Calculated properties

amorphous In-Ga-Zn oxide (In:Ga:Zn = 1:3:6), O atom (of a hydroxyl; neighbours Zn at 2.04 Å (which has 5 O), Zn at 2.09 Å (4 O), In at 2.15 Å (6 O); H at 1.028 Å; 1.03 Å from the defect) at interstitial H (charge +1; as a hydroxyl; nearest metals Zn at 2.5 Å, Zn at 2.7 Å, In at 2.7 Å, Zn at 2.7 Å and Ga at 2.8 Å) by LAK ΔSCF on r2SCAN geometries (remark: a learned potential made the glass; includes a lasting rearrangement of the glass; without the cell's charged background, about 0.2 eV higher per unit of positive charge) -> O 1s BE shift vs. mean O BE of the defect-free film 0.56 eV
amorphous Ga-Zn oxide (Ga:Zn = 1:1), O atom (neighbours Ga at 1.86 Å (which has 4 O), Ga at 1.87 Å (4 O), Zn at 2.01 Å (4 O); 2.56 Å from the defect) at interstitial H (charge 0; as H on metal; nearest metals Zn at 1.7 Å, Zn at 2.0 Å, Ga at 3.0 Å, Ga at 3.1 Å and Ga at 3.1 Å) by HSE06 on r2SCAN geometries (remark: a learned potential made the glass; this form is never the stable one in HSE06) -> contact hyperfine parameter for O-17 -50.7 MHz, smallest-magnitude ¹⁷O A-tensor principal component -34.5 MHz, principal value of A(¹⁷O) with the second-largest magnitude -34.7 MHz, ¹⁷O hyperfine coupling A<sub>zz</sub> (largest-magnitude principal value) -82.8 MHz
gaseous Ir(OMe), name: methoxoiridium by CCSD(T)//ωB97X-D3(BJ) (remark: not checked against measurements; a ground state's spin is unsure) -> adiabatic electron affinity E<sub>ea</sub> 1.44 eV
4H-SiC (space group P63mc), interstitial N next to interstitial O, 4H polytype, charge -1, on the C site with 4 Si at 1.88 to 1.90 Å, atom: C with 1 N at 1.42 Å, 1 O at 1.44 Å and 2 Si at 1.83 Å, 1.4 Å from the defect by r2SCAN ΔSCF (remark: such values missed their lab check) -> C 1s core-level shift relative to the same site in the perfect crystal 1.74 eV, C 1s XPS chemical shift vs. the mean of all carbon sites in the defect-free crystal 1.72 eV, initial-state component of the carbon 1s XPS chemical shift, referenced to the same crystallographic site in the defect-free host 1.32 eV, screening contribution to the C 1s binding-energy shift with respect to the corresponding site in the pristine crystal 0.42 eV
thermal ALD of NiSi2 on Si-terminated NiSi2(111) from NiCp(NO), then SiH3N(CH3)2, doses: 10 Pa for 2 s then 100 Pa for 10 s, with 5 s purges by a mean-field microkinetic model on optB88-vdW//rev-vdW-DF2 (worse than guessing on published processes) (remark: this model missed its lab check; growth from the precursor alone may be false; the model has no sink for the precursor's carbon, so any that stays limits growth; saturation is unsure, as dense layers rebuild the surface; no growth of NiSi2, with solid SiO2 favoured; that may be false, as this functional puts deposition too far uphill) -> net Ni gain per ALD cycle at a substrate temperature of 300 °C 0.00 atoms/nm², net Si gain per ALD cycle at a substrate temperature of 300 °C 0.00 atoms/nm², net Ni gain per ALD cycle at a substrate temperature of 400 °C 0.00 atoms/nm², net Si gain per ALD cycle at a substrate temperature of 400 °C 0.00 atoms/nm²
amorphous Al<sub>2</sub>O<sub>3</sub> with 7.2 OH/nm², reaction [C4H10O3P]* + Mo(PhEt)2 → [C4H10O3P]Mo(PhEt)* + PhEt (Mo(PhEt)2 = bis(ethylbenzene)molybdenum) at a full inhibitor layer of butylphosphonic acid (bound by BuPO3H2 + OH* → PC4H10O3* + H2O; 5.4 per nm²), less one molecule per cell,, slab cell with a surface area of 1.11 nm² by r2SCAN+rVV10 (remark: not checked against measurements; one patch of a glass that a learned potential made; the reference layer relaxed to a lower form; the separated products may be too high; the slab has a lower form) -> overall energy change of reaction from isolated reactants to isolated products 2.14 eV
dehydrated amorphous SiO<sub>2</sub> with strained, exposed Si sites and 1.4 free OH/nm², C atom (in C8H24N4Ta; bonded to 3 H and N; one of 8 alike) of reacted Ta(NMe2)5 (split into C8H24N4Ta (on O) and C2H6N (on Si)), coverage = 0.69/nm2 by r2SCAN+rVV10 (remark: one small patch, and a learned potential made the glass; the surface is metastable, as it has a lower form; other products may be lower) -> shortest C–H bond 1.09 Å, largest bond length d(C–H) 1.10 Å, bond distance R(C–N) 1.46 Å, Δz above the uppermost heavy atom of the adsorbate-free surface 1.4 Å
fluorinated (-111) surface of monoclinic HfO<sub>2</sub> with 18.3 F atoms per nm², ligand transfer F* + AlCl(CH3)2 → Cl* + AlF(CH3)2, which hands Cl to a top Hf atom (originally bonded to 5 F and 3 O; already with 1 Cl in place of as many F), A = 1.31 nm² per surface cell by r2SCAN+rVV10 (remark: the starting surface has a lower form; the surface is metastable, as it has a lower form) -> Cl-Hf separation at the saddle point (bond formed in the reaction) 3.30 Å, Al-F separation at the saddle point (bond formed in the reaction) 1.98 Å, Al-Cl separation at the saddle point (bond broken in the reaction) 2.94 Å, lower limit of the imaginary vibrational frequency at the transition state 66 cm-1